With DFT-r2SCAN, we obtain for the nitrogen-vacancy pair (NO–VO) in β-Ga2O3 in C2/m (at O sites with 4 Ga neighbors (average 2.01 Å) and 3 Ga neighbors (average 1.87 Å), spin moment 1 μB in the +2 charge state and 0 μB in the +1 charge state, with the +1 charge state in a metastable structure) (remark: the host also self-traps holes; such energies were too low in their lab check) a vertical emission energy for radiative hole capture at charge state +1 of 0.46 eV and a vertical optical transition energy for hole ionization at q = +2 of 2.50 eV.
Calculations on the nitrogen-tantalum pair (NO–TaHf) in m-HfO2 (O site type: 3 × Hf at mean 2.08 Å, spin polarization 1 μB at q = +3 and 0 μB at q = +2, metastable minimum used for q = +2) with HISS (remark: one charge is never the lowest (negative U); the pair isn't bound at some charges; such values missed their lab check) yield a vertical emission energy for radiative electron capture at charge state +3 of 2.81 eV and a vertical absorption energy for exciting an electron from the defect at charge +2 to the conduction band of 5.60 eV.
With DFT-HSE06, we obtain for the carbon interstitial (C_{i}) in Si-I (M_tot = 0 μ_B at q = 0, M_tot = 1 μ_B at q = -1) (remark: such energies were too low in their lab check) a vertical emission energy for radiative electron capture at charge state 0 of 0.06 eV, a vertical absorption energy for exciting an electron from the defect at charge -1 to the conduction band of 0.29 eV, a vertical emission energy for radiative hole capture at charge state -1 of 0.85 eV and a vertical optical transition energy for hole ionization at q = 0 of 1.08 eV.
Calculations on the calcium-phosphorus pair (CaGa–PN) in hexagonal GaN (M_tot = 1 μ_B at q = 0, M_tot = 0 μ_B at q = -1) with HISS (remark: the pair isn't bound at some charges; such values missed their lab check) yield a vertical emission energy for radiative electron capture at charge state 0 of 1.99 eV, a vertical absorption energy for exciting an electron from the defect at charge -1 to the conduction band of 3.19 eV, a vertical emission energy for radiative hole capture at charge state -1 of 0.87 eV and a vertical optical transition energy for hole ionization at q = 0 of 2.07 eV.
With DD-r2SCAN, we obtain for molybdenum at the aluminum position (MoAl) in wurtzite AlN (overall spin moment 3 μB when the defect charge is 0, 4 μB when it is -1, metastable arrangement when it is 0) (remark: such values missed their lab check) a vertical emission energy for radiative electron capture at charge state 0 of 1.12 eV, a vertical absorption energy for exciting an electron from the defect at charge -1 to the conduction band of 2.63 eV, a vertical emission energy for radiative hole capture at charge state -1 of 4.01 eV and a vertical optical transition energy for hole ionization at q = 0 of 5.53 eV.
Calculations on N on O's site in hexagonal La2O3 in P-3m1 (net spin 1 μB at charge 0 and 0 μB at charge -1) with DFT-r2SCAN (remark: such energies were too low in their lab check) yield a vertical emission energy for radiative electron capture at charge state 0 of 1.80 eV and a vertical absorption energy for exciting an electron from the defect at charge -1 to the conduction band of 3.41 eV.
Calculations on Mn on Y's site in bixbyite Y2O3 (on the Y site with 6 O neighbours at a mean 2.28 Å, net spin 3 μB at charge +1 and 4 μB at charge 0) with DFT-r2SCAN (remark: the host also self-traps holes; such energies were too low in their lab check) yield a vertical emission energy for radiative hole capture at charge state 0 of 0.38 eV and a vertical optical transition energy for hole ionization at q = +1 of 3.31 eV.
Calculations on the carbon-hydrogen pair (C_{N}–H_{i}) in beta-Si3N4 (N site type: 3 × Si at mean 1.73 Å, spin polarization 0 μB at q = +2 and 1 μB at q = +1, metastable minimum used for q = +1) with HISS (remark: one charge is never the lowest (negative U); the pair isn't bound at some charges; such values missed their lab check) yield a vertical emission energy for radiative electron capture at charge state +2 of 2.14 eV and a vertical optical transition energy for hole ionization at q = +2 of 4.49 eV.
With DFT-HSE06, we obtain for germanium at the hafnium position (GeHf) in hafnium zirconium oxide HfZrO4 in Pc (M_tot = 1 μ_B at q = +1, M_tot = 0 μ_B at q = 0) (remark: such energies were too low in their lab check) a vertical emission energy for radiative electron capture at charge state +1 of 3.40 eV.
With DFT-r2SCAN, we obtain for rhenium at the gallium position (ReGa) in cubic GaP (M_tot = 1 μ_B at q = +1, M_tot = 0 μ_B at q = 0) (remark: such energies were too low in their lab check) a vertical emission energy for radiative electron capture at charge state +1 of 1.59 eV, a vertical absorption energy for exciting an electron from the defect at charge 0 to the conduction band of 1.75 eV, a vertical emission energy for radiative hole capture at charge state 0 of 0.10 eV and a vertical optical transition energy for hole ionization at q = +1 of 0.26 eV.
Calculations on magnesium at the silicon position (MgSi) in 3C-SiC in F-43m (M_tot = 1 μ_B at q = -1, M_tot = 0 μ_B at q = -2) with DFT-r2SCAN (remark: such energies were too low in their lab check) yield a vertical emission energy for radiative electron capture at charge state -1 of 0.41 eV and a vertical optical transition energy for hole ionization at q = -1 of 1.31 eV.